Computed values

LiGa$_{2}$Al$_{3}$O$_{8}$ (P4$_{3}$32), (210) slab / r²SCAN / specific surface energy: 1.92 J/m²
NaCu$_{2}$Ga$_{8}$ (I4/mmm), (001) slab / r²SCAN / specific surface energy: 0.76 J/m²
MnFeNi2B4 (Pmm2), (110) surface / r²SCAN / specific surface energy: 2.05 J/m²
Sc3B4S (P-6m2), (10-12) surface / r²SCAN / specific surface energy: 1.91 J/m²
Zr$_{8}$O$_{15}$ (P1), (010) slab / r²SCAN (remark: may be polar) / specific surface energy: 1.33 J/m²
TlGaAlI$_{3}$ (P2$_{1}$/m), (10$\bar{2}$) slab / r2SCAN+rVV10 (remark: perhaps lowered by a distortion) / specific surface energy: 0.28 J/m²
Na$_{2}$Pd$_{5}$P$_{3}$ (C2/c), (11$\bar{1}$) slab / r²SCAN / specific surface energy: 0.68 J/m²
Al$_{2}$CO (I$\bar{4}$2d), (103) slab / r2SCAN+rVV10 / specific surface energy: 2.47 J/m²
Ti$_{2}$InN (P4/nmm), (001) slab / r²SCAN / specific surface energy: 0.61 J/m²
delafossite CuRhO2 (R-3m), (11-20) surface / r2SCAN+U / specific surface energy: 1.60 J/m²
ReAlSi (P4/nmm), (102) slab / r²SCAN / specific surface energy: 2.62 J/m²
ScMgRuSb (F$\bar{4}$3m), (100) slab / r²SCAN / specific surface energy: 0.68 J/m²
ZrRuOsSi (P4/nmm), (113) slab / r²SCAN / specific surface energy: 2.38 J/m²
Cs$_{3}$AlSb$_{2}$ (P2$_{1}$/c), (100) slab / r2SCAN+rVV10 / specific surface energy: 0.19 J/m²
Pb$_{2}$Ta$_{2}$O$_{7}$ (Cmc2$_{1}$), (130) slab / r²SCAN / specific surface energy: 0.72 J/m²
KNaMg$_{2}$F$_{6}$ (Fm$\bar{3}$m), (210) slab / r2SCAN+rVV10 / specific surface energy: 0.96 J/m²
NaMoO$_{2}$ (P$\bar{1}$), (01$\bar{1}$) slab / r²SCAN / specific surface energy: 1.29 J/m²
Ba$_{2}$ZnTaO$_{6}$ (Fm$\bar{3}$m), (311) slab / r2SCAN+rVV10 / specific surface energy: 1.03 J/m²
Pt$_{6}$Sn$_{2}$B (Fm$\bar{3}$m), (211) slab / r²SCAN (remark: perhaps lowered by a distortion) / specific surface energy: 0.70 J/m²
Sc2C3 (I-43d), (100) surface / r²SCAN (remark: perhaps lowered by a distortion) / specific surface energy: 1.27 J/m²
NaMgBr$_{3}$ (Pnma), (010) slab, alternative slab cut / r²SCAN / specific surface energy: 0.28 J/m²
grossular (Ca$_{3}$Al$_{2}$Si$_{3}$O$_{12}$), (110) slab / r²SCAN / specific surface energy: 1.57 J/m²
Ga$_{2}$Se$_{5}$ (Pnnm), (010) slab / r²SCAN / specific surface energy: 0.03 J/m²
CsRbZnPb (Pnma), (110) slab / r²SCAN / specific surface energy: 0.24 J/m²